Crystal & Space group & System & Theory & Result \\
\hline
AlB2-type magnesium diboride & - & shear strain of +1.5% between the [1$\bar{1}$00] and [11$\bar{2}$0] directions & HSE06 & DOS within ~0.2 eV of E$_F$ 0.187 states/eV per atom; average v$_F$ 9.463 10⁵ m/s; E(ε) − E(0) 0.370 meV/atom; shear stress 2.370 GPa \\
BaVN$_3$ & Cmcm & at p = 16 GPa & r2SCAN & frequency of the lowest Γ-point optical mode (negative values denote imaginary frequencies) -407.2 cm⁻¹ \\
CuNiSi$_4$ & R$\bar{3}$m & - & optPBE-vdW & calculated energy band gap 0.0 eV \\
NbTa$_2$C$_2$ & R$\bar{3}$m & - & SG4 & enthalpy of formation -0.7 eV/atom \\
BaZnBiF & P4/nmm & - & WC & enthalpy of formation -1.7 eV/atom \\
BaCuF$_4$ & P4/mbm & - & MVS & average electron effective mass 2.97 mₑ \\
AgAlSiS$_4$ & I$\bar{4}$ & - & r2SCAN & average volume per atom 21 Å³ per atom \\
Mo$_3$Ni$_2$ & C2/m & - & PET-OMat-S (machine-learned potential) & frequency of the lowest Γ-point optical mode (negative values denote imaginary frequencies) 125.0 cm⁻¹ \\